Q: What does r²SCAN+rVV10 give for an Au(001)/rock salt-type HfN(110) stack?
A: The work of separation is 2.98 J/m², the work of adhesion (at most twice the metal's surface energy) is 2.79 J/m², the contact angle is 0 degrees and the spacing is 2.23 Å.

Q: What does r²SCAN give for Cu on Ga2AsSb(110)?
A: The interface energy is 0.96 J/m².

Task: estimate the r²SCAN+rVV10 result for tetragonal AlGaAs2(112) [zincblende (110)]/chalcopyrite MgGeAs2(110) (remark: not checked against measurements).
Answer: valence offset (film less substrate) 0.06 eV and conduction offset (film less substrate) 0.22 eV

Q: What does r²SCAN with HSE06 band edges give for W on InAs(110) (remark: this method failed a lab check: a barrier's change between two contacts on one III–V crystal; this method failed a lab check: a barrier's change between two nitrides or other such compounds on Si or Ge)?
A: The electron barrier is -0.30 eV and the hole barrier is 0.55 eV.

Q: What does HSE06 give for Fd-3m Si(110) on P-4m2 InGaP2(112) [zincblende (110)], fit 2 (remark: not checked against measurements)?
A: The valence offset (film less substrate) is 0.06 eV and the conduction offset (film less substrate) is -0.61 eV.

Q: What does a dielectric-dependent hybrid + SOC give for BiSc0.75In0.25O3/Sr0.5Pb0.5SnO3 on BiSc0.75In0.25O3(001) (remark: this method failed a lab check: barrier for electrons)?
A: The electron barrier from the first layer into the second is -0.489 eV.

Q: What does r²SCAN give for the a-ZrO2–largely disordered La3Ir interface, with 7 interfacial O atoms per nm² (remark: a learned potential made the glass)?
A: The work function of the parted electrode is 2.800 eV.

Q: What does r²SCAN give for Zn replacing Al or Ga at the interface of Al0.5Ga0.5As grown on GaAs(001) (1.56×10¹⁴ per cm²)?
A: The energy relative to the main interface site (in place of Al, in the interior of Al0.5Ga0.5As) is 0.12 eV and the energy relative to the main interface site (in place of Ga, in the interior of Al0.5Ga0.5As) is 0.12 eV.

Q: What does r²SCAN+rVV10 with HSE06 band edges give for the orthorhombic MoP2(010)/rhombohedral KYS2(0001) interface (remark: this method failed a lab check: a barrier's change between two metals on one substrate)?
A: The electron barrier is 2.94 eV and the hole barrier is 0.32 eV.

Task: estimate the r²SCAN+rVV10 result for Pm-3m NiAl(110) on Pbcm CaNb2O4(100).
Answer: shortest distance across 2.67 Å and interface dipole 1.10 eV

Q: What does r²SCAN+rVV10 with HSE06 band edges give for the tetragonal MnGa(001)/tetragonal InGaP2(001) [zincblende (100)] interface (remark: this method failed a lab check: a barrier's change between two metals on one substrate)?
A: The electron barrier is 0.92 eV and the hole barrier is 0.86 eV.

Q: What does r²SCAN+rVV10 with HSE06 band edges give for tetragonal SnO(001)/hexagonal InN(11-20)?
A: The valence offset (film less substrate) is 1.11 eV and the conduction offset (film less substrate) is 0.67 eV.

Task: estimate the r²SCAN+rVV10 with HSE06 band edges result for the Ru(10-10)/monolayer ZrS3 junction (remark: the sheet didn't stay whole; this method failed a lab check: a barrier's change between two contacts, against spectra).
Answer: electron barrier 0.198 eV and hole barrier 1.826 eV

Task: estimate the HSE06 + SOC result for AlAs0.1875P0.8125/Al0.0625Ga0.9375P on GaP(001).
Answer: electron barrier from the first layer into the second 0.583 eV, hole barrier from the first layer into the second -0.387 eV, calculated first layer's gap 2.029 eV and calculated second layer's gap 2.225 eV

Q: What does r²SCAN+rVV10 with HSE06 band edges give for the cubic SrTl(110)/rhombohedral Ga7Te10(01-12) interface (remark: this method failed a lab check: a barrier's change between two metals on one substrate)?
A: The electron barrier is 0.65 eV and the hole barrier is 0.84 eV.

Task: estimate the HSE06 result for F-43m GaSb(110) on P-4m2 AlInAs2(100) [zincblende (110)], fit 3 (remark: this method missed its lab check).
Answer: valence offset (film less substrate) 0.84 eV and conduction offset (film less substrate) 0.08 eV